HSE06 run on CsCu3O2 (space group P-3m1) finished: calculated E_g^dir = 2.97 eV, crystal density = 4.36 g/cc, E_hull (compound itself excluded from the hull) = -27 meV/atom
HSE06 run on LiAuNb2O6 (space group R3) finished: calculated E_g^dir = 2.94 eV, calculated SOC-corrected band gap = 2.61 eV